Simulation summary

Sn3GeO8 (space group Immm, No. 71), neutral missing tin atom (site 2 of 2), 24-site supercell, all Δμ = 0 relative to the elemental phases by r2SCAN → formation energy E_f 12.12 eV
YRu2Si2 (space group I4/mmm, No. 139), neutral missing ruthenium atom, 25-site supercell, all Δμ = 0 relative to the elemental phases by PBEsol → formation energy E_f 2.50 eV
TaNbTiN3 (space group P3), neutral Ti vacancy, 36-atom cell, from the pure elements by PET-OMAD-S (machine-learned potential) → formation energy E_f 5.92 eV
GeTiO4 (space group F-43m), neutral Ti-on-Ge antisite, 24-atom cell, from the pure elements by PBEsol → formation energy E_f -4.19 eV
InGaSSe (space group P-6m2, No. 187), neutral indium on the gallium site, 32-site supercell, all Δμ = 0 relative to the elemental phases by LDA (remark: doubtful: it includes the strain energy of another functional's geometry) → formation energy E_f 0.16 eV
SiGe7 (space group Amm2, No. 38), neutral missing germanium atom (site 4 of 5), silicon-rich, 32 atoms/cell by rSCAN (remark: doubtful: it includes the strain energy of another functional's geometry) → formation energy E_f 3.07 eV
Pt2Si3 (space group P6_3/mmc, No. 194), neutral missing platinum atom, platinum-rich, 30 atoms/cell by PET-OMAD-S (machine-learned potential) → formation energy E_f 2.50 eV
Y2TaNbO8 (space group C2, No. 5), neutral oxygen self-interstitial, 24-site supercell, all Δμ = 0 relative to the elemental phases by PBE (remark: doubtful: it includes the strain energy of another functional's geometry) → formation energy E_f 1.83 eV
B1 yttrium monoantimonide, neutral interstitial lithium, yttrium-rich, 32 atoms/cell by LAK (remark: doubtful: it includes the strain energy of another functional's geometry) → formation energy E_f 0.40 eV
HgZnTe2 (space group P3m1, No. 156), neutral tellurium on the mercury site, 36-site supercell, all Δμ = 0 relative to the elemental phases by PBE+D4 (remark: doubtful: it includes the strain energy of another functional's geometry) → formation energy E_f 1.67 eV
Sc4SnO8 (space group C2/m, No. 12), neutral missing oxygen atom (next to 1 Sc and 2 Sn), 26-site supercell, all Δμ = 0 relative to the elemental phases by LDA (remark: doubtful: it includes the strain energy of another functional's geometry) → formation energy E_f 5.10 eV
B20 NiSi (space group P213), neutral Ni-on-Si antisite, 32-atom cell, Ni-rich by PBE → formation energy E_f -2.19 eV
SnGeSi4N8 (space group Pm, No. 6), neutral missing nitrogen atom (site 6 of 8), 28-site supercell, all Δμ = 0 relative to the elemental phases by PBEsol (remark: doubtful: it includes the strain energy of another functional's geometry) → formation energy E_f 5.16 eV
SnGe5N8 (space group Pm, No. 6), neutral missing nitrogen atom (site 7 of 8), 28-site supercell, all Δμ = 0 relative to the elemental phases by PBE (remark: doubtful: it includes the strain energy of another functional's geometry) → formation energy E_f 1.89 eV
M'-YTaO4 (space group P2/c), neutral Ta interstitial, 24-atom cell, from the pure elements by MACE-MPA-0 (machine-learned potential) → formation energy E_f 5.37 eV
HfZrNb2O8 (space group Pm), neutral O vacancy (next to 2 Nb and 1 Zr), 24-atom cell, from the pure elements by PBEsol → formation energy E_f 5.08 eV
zirconium(IV) oxide (space group P4_2/nmc, No. 137), neutral zirconium self-interstitial, zirconium-rich, 24 atoms/cell by PET-OMat-S+D3(BJ) (machine-learned potential) → formation energy E_f 3.18 eV
Ni3Al5 (space group C2/m), neutral Al vacancy (next to 7 Al and 5 Ni), 32-atom cell, Al-rich by LDA (remark: doubtful: it includes the strain energy of another functional's geometry) → formation energy E_f 1.46 eV
Ru2IrCuAl4 (space group Pmmm), neutral Al-on-Ir antisite, 32-atom cell, from the pure elements by MACE-MPA-0 (machine-learned potential) → formation energy E_f 1.82 eV
Cd2SeTe (space group R3m, No. 160), neutral missing cadmium atom (next to 3 Se and 1 Te), 28-site supercell, all Δμ = 0 relative to the elemental phases by PBEsol → formation energy E_f 2.69 eV
La2GeSi (space group Amm2, No. 38), neutral missing lanthanum atom (7-fold site), 32-site supercell, all Δμ = 0 relative to the elemental phases by MACE-MPA-0 (machine-learned potential) → formation energy E_f 2.62 eV
Cd3SeTe2 (space group P3m1, No. 156), neutral missing cadmium atom (next to 3 Se and 1 Te), 24-site supercell, all Δμ = 0 relative to the elemental phases by PBE → formation energy E_f 2.80 eV
TaNbVN3 (space group P3m1, No. 156), neutral missing tantalum atom, 24-site supercell, all Δμ = 0 relative to the elemental phases by PBE → formation energy E_f 3.54 eV
cadmium dichloride, neutral missing cadmium atom in a sheet, +0.8% in-plane biaxial strain, 36-atom supercell, Cl-rich conditions by PBEsol → formation energy E_f 2.54 eV